Computed values

Task: estimate the PBEsol result for GaAl3As2SbP (Pm, monoclinic).
Answer: Voigt–Reuss–Hill shear modulus 38.40 GPa, Hill Young's modulus EH 97.16 GPa, highest phonon frequency at q = 0 for the cell used in the calculation 405.9 cm-1, ΔH_mix relative to GaAl3As2Sb2 (Pm) and GaAl3As2P2 (Pm) 25.57 meV atom⁻¹, Poisson's ratio (Hill) 0.265 and Vickers hardness predicted by an empirical model 5.798 GPa

Task: estimate the r2SCAN result for AlN (P42/mnm, tetragonal).
Answer: Voigt–Reuss–Hill shear modulus 108.2 GPa, Hill Young's modulus EH 275.0 GPa, elastic stiffness constant C11 284.1 GPa, elastic stiffness constant C12 152.4 GPa, elastic stiffness constant C13 129.2 GPa and elastic stiffness constant C33 432.8 GPa
In experiments on AlN (P63mc), the shear modulus is 131 GPa (ceramic, average over several tests, plate impact tests). In experiments on AlN (hexagonal, P63mc), the Young's modulus is 310 GPa.